DFT results

[LAK on r²SCAN geometries] amorphous InGaZnO4 with a low mass density of 4.75 g cm⁻³, Zn atom (neighbours O at 1.94, 1.96, 2.00 and 2.21 Å; nearest metal Ga at 3.08 Å; 2.61 Å from the defect) at interstitial H (charge +1; as a hydroxyl; nearest metals Zn at 2.6 Å, In at 2.6 Å, In at 2.7 Å, Ga at 3.3 Å and Ga at 3.6 Å) (remark: such values missed their lab check; a learned potential made the glass; includes a lasting rearrangement of the glass; the sign means little, as η is near 1): QCC C_Q for Zn-67 = 14.7 MHz, electric-field-gradient (EFG) asymmetry η = 0.99